formula; case; theory; remark; result
one S atom filling a single Mo vacancy 2.4 Å beneath the Si-terminated (110) facet of Mo3Si; -; rev-vdW-DF2; this method missed its lab check on pure metals; "substitution energy (S taken from gaseous H2S minus H2, Mo returned to solid Mo) 1.69 eV; segregation energy (from the like site 4.1 Å deep, negative if this site is favored) 0.17 eV"
Mg-doped Pd(111) (one substitutional Mg in the topmost layer); -; RPBE on rescaled rev-vdW-DF2 geometries; the same calculation in rev-vdW-DF2 missed its lab check on pure metals; "substitution energy (Mg taken from solid Mg, Pd returned to solid Pd) -2.00 eV; segregation energy (from the like site 4.5 Å deep, negative if this site is favored) 0.14 eV"
Br_Ti defect 4.7 Å beneath the Si-terminated (111) surface of C54-TiSi2; Br relaxes to an off-site position, axes chosen so that a < b < c; BEEF-vdW on rescaled rev-vdW-DF2 geometries; "the same calculation in rev-vdW-DF2 missed its lab check on pure metals; the clean surface is partly reconstructed"; substitution energy (Br taken from gaseous HBr minus ½ H2, Ti returned to solid Ti) 6.39 eV
Na_Ti substitutional defect in amorphous TiSi; site-averaged; r2SCAN; "not checked against measurements; a learned potential made the glass"; substitution energy (against bulk Na and bulk Ti) 2.29 eV